Compound  Symmetry  measured  Functional  Result
PbCuTiH6  F-43m, cubic  -  DFT (PBEsol)  density 5.671 g/cm³; mean distance to the nearest neighbour 1.846 Å; lattice constant a 7.245 Å; mean distance from the Pb site to its 12 nearest neighbours 2.562 Å
La2Sb2Te3  R-3m, rhombohedral  -  r2SCAN+rVV10  density 6.552 g/cm³; mean distance to the nearest neighbour 3.153 Å; lattice constant a 4.075 Å; lattice constant c 47.80 Å; mean distance from the La site to its 3 nearest neighbours 3.184 Å
AgMoP2S6  P2/c, monoclinic  -  r2SCAN+rVV10  density 3.817 g/cm³; mean distance to the nearest neighbour 2.123 Å; lattice constant a 6.643 Å; lattice constant b 10.97 Å; lattice constant c 5.658 Å; β of the conventional cell 104.9 °
ZnSnAs2 (zinc tin arsenide)  Cm, monoclinic  ZnSnAs2 (chalcopyrite, I-42d): density 5.533 g/cm³ (298 K, X-ray)  r2SCAN meta-GGA  density 5.476 g/cm³; mean distance to the nearest neighbour 2.509 Å; lattice constant a 7.193 Å; lattice constant b 4.152 Å; lattice constant c 7.192 Å; β of the conventional cell 109.5 °